1. tetragonal Sc$_4$Bi$_2$PSe [No. 123]: DFT (LDA) density of states within about 0.2 eV of the Fermi level 0.300 states/eV per atom